Calculated properties

Y<sub>3</sub>Cu<sub>3</sub>Ga (C2/m, monoclinic)
functional: r2SCAN
σ<sub>abs</sub>/V for a small spherical nanoparticle in water at λ = 400–700 nm: 29 μm²/μm³
σ<sub>abs</sub>/V for a small spherical nanoparticle in water at λ = 700–1350 nm: 5.2 μm²/μm³

CaHfSb2 (R-3m)
functional: r2SCAN+rVV10
σ<sub>abs</sub>/V for a small spherical nanoparticle in water at λ = 400–700 nm: 15 μm²/μm³
σ<sub>abs</sub>/V for a small spherical nanoparticle in water at λ = 700–1350 nm: 4.6 μm²/μm³

tetragonal PrRh₂Si₂ (I4/mmm)
functional: r2SCAN
σ<sub>abs</sub>/V for a small spherical nanoparticle in water at λ = 400–700 nm: 20 μm²/μm³
σ<sub>abs</sub>/V for a small spherical nanoparticle in water at λ = 700–1350 nm: 5.6 μm²/μm³

PtTi<sub>3</sub>Se<sub>6</sub> (R-3, rhombohedral)
functional: r2SCAN
σ<sub>abs</sub>/V for a small spherical nanoparticle in water at λ = 400–700 nm: 16 μm²/μm³
σ<sub>abs</sub>/V for a small spherical nanoparticle in water at λ = 700–1350 nm: 8.1 μm²/μm³

TiFe<sub>3</sub>Co<sub>4</sub> (Pmmm, orthorhombic)
functional: r2SCAN
σ<sub>abs</sub>/V for a small spherical nanoparticle in water at λ = 400–700 nm: 9.7 μm²/μm³
σ<sub>abs</sub>/V for a small spherical nanoparticle in water at λ = 700–1350 nm: 3.9 μm²/μm³

CaIn<sub>2</sub>As (Amm2, orthorhombic)
functional: r2SCAN+rVV10
σ<sub>abs</sub>/V for a small spherical nanoparticle in water at λ = 400–700 nm: 16 μm²/μm³
σ<sub>abs</sub>/V for a small spherical nanoparticle in water at λ = 700–1350 nm: 6.9 μm²/μm³

MgNi<sub>2</sub>Si<sub>2</sub> (I4/mmm, tetragonal)
functional: r2SCAN
σ<sub>abs</sub>/V for a small spherical nanoparticle in water at λ = 400–700 nm: 25 μm²/μm³
σ<sub>abs</sub>/V for a small spherical nanoparticle in water at λ = 700–1350 nm: 3.9 μm²/μm³

TaCoP2 (Pnma)
functional: r2SCAN
σ<sub>abs</sub>/V for a small spherical nanoparticle in water at λ = 400–700 nm: 12 μm²/μm³
σ<sub>abs</sub>/V for a small spherical nanoparticle in water at λ = 700–1350 nm: 5.9 μm²/μm³

NbPd4Ge (C2/c)
functional: r2SCAN
σ<sub>abs</sub>/V for a small spherical nanoparticle in water at λ = 400–700 nm: 11 μm²/μm³
σ<sub>abs</sub>/V for a small spherical nanoparticle in water at λ = 700–1350 nm: 4.2 μm²/μm³

La3AgAu2 (P4/mmm)
functional: r2SCAN
σ<sub>abs</sub>/V for a small spherical nanoparticle in water at λ = 400–700 nm: 32 μm²/μm³
σ<sub>abs</sub>/V for a small spherical nanoparticle in water at λ = 700–1350 nm: 7.3 μm²/μm³

Mg<sub>2</sub>Ir<sub>5</sub>BeB<sub>2</sub> (P4/mbm, tetragonal)
functional: r2SCAN
σ<sub>abs</sub>/V for a small spherical nanoparticle in water at λ = 400–700 nm: 19 μm²/μm³
σ<sub>abs</sub>/V for a small spherical nanoparticle in water at λ = 700–1350 nm: 6.9 μm²/μm³

La<sub>12</sub>Ni<sub>6</sub>In (Im-3, cubic)
functional: r2SCAN
σ<sub>abs</sub>/V for a small spherical nanoparticle in water at λ = 400–700 nm: 19 μm²/μm³
σ<sub>abs</sub>/V for a small spherical nanoparticle in water at λ = 700–1350 nm: 4.6 μm²/μm³

Ta6Mo (C2/m)
functional: r2SCAN
σ<sub>abs</sub>/V for a small spherical nanoparticle in water at λ = 400–700 nm: 15 μm²/μm³
σ<sub>abs</sub>/V for a small spherical nanoparticle in water at λ = 700–1350 nm: 5.2 μm²/μm³

Ta<sub>2</sub>PtC (R-3m, rhombohedral)
functional: r2SCAN
σ<sub>abs</sub>/V for a small spherical nanoparticle in water at λ = 400–700 nm: 14 μm²/μm³
σ<sub>abs</sub>/V for a small spherical nanoparticle in water at λ = 700–1350 nm: 4.8 μm²/μm³

SrCuGa<sub>3</sub> (Cmcm, orthorhombic)
functional: r2SCAN
σ<sub>abs</sub>/V for a small spherical nanoparticle in water at λ = 400–700 nm: 19 μm²/μm³
σ<sub>abs</sub>/V for a small spherical nanoparticle in water at λ = 700–1350 nm: 5.1 μm²/μm³

SrCaPt2Zn2 (P-3m1)
functional: r2SCAN
σ<sub>abs</sub>/V for a small spherical nanoparticle in water at λ = 400–700 nm: 20 μm²/μm³
σ<sub>abs</sub>/V for a small spherical nanoparticle in water at λ = 700–1350 nm: 10 μm²/μm³

Ir2Al3 (P-3m1)
functional: r2SCAN
σ<sub>abs</sub>/V for a small spherical nanoparticle in water at λ = 400–700 nm: 26 μm²/μm³
σ<sub>abs</sub>/V for a small spherical nanoparticle in water at λ = 700–1350 nm: 6.0 μm²/μm³

Y3Mg3RhIrCu (P-6)
functional: r2SCAN
σ<sub>abs</sub>/V for a small spherical nanoparticle in water at λ = 400–700 nm: 17 μm²/μm³
σ<sub>abs</sub>/V for a small spherical nanoparticle in water at λ = 700–1350 nm: 4.9 μm²/μm³

ZrPtZn<sub>3</sub> (P2<sub>1</sub>/m, monoclinic)
functional: r2SCAN
σ<sub>abs</sub>/V for a small spherical nanoparticle in water at λ = 400–700 nm: 16 μm²/μm³
σ<sub>abs</sub>/V for a small spherical nanoparticle in water at λ = 700–1350 nm: 6.0 μm²/μm³

Y<sub>4</sub>RhSe<sub>3</sub> (Cmmm, orthorhombic)
functional: r2SCAN
σ<sub>abs</sub>/V for a small spherical nanoparticle in water at λ = 400–700 nm: 14 μm²/μm³
σ<sub>abs</sub>/V for a small spherical nanoparticle in water at λ = 700–1350 nm: 16 μm²/μm³

ScHfZn<sub>2</sub> (P4/mmm, tetragonal)
functional: r2SCAN
σ<sub>abs</sub>/V for a small spherical nanoparticle in water at λ = 400–700 nm: 15 μm²/μm³
σ<sub>abs</sub>/V for a small spherical nanoparticle in water at λ = 700–1350 nm: 4.4 μm²/μm³

Hf<sub>3</sub>Au<sub>2</sub>Al (Fd-3m, cubic)
functional: r2SCAN
σ<sub>abs</sub>/V for a small spherical nanoparticle in water at λ = 400–700 nm: 19 μm²/μm³
σ<sub>abs</sub>/V for a small spherical nanoparticle in water at λ = 700–1350 nm: 5.0 μm²/μm³

Pd<sub>6</sub>CuIn (P4/mmm, tetragonal)
functional: r2SCAN
σ<sub>abs</sub>/V for a small spherical nanoparticle in water at λ = 400–700 nm: 20 μm²/μm³
σ<sub>abs</sub>/V for a small spherical nanoparticle in water at λ = 700–1350 nm: 4.6 μm²/μm³

V<sub>2</sub>Mo (C2/m, monoclinic)
functional: r2SCAN
σ<sub>abs</sub>/V for a small spherical nanoparticle in water at λ = 400–700 nm: 10 μm²/μm³
σ<sub>abs</sub>/V for a small spherical nanoparticle in water at λ = 700–1350 nm: 4.2 μm²/μm³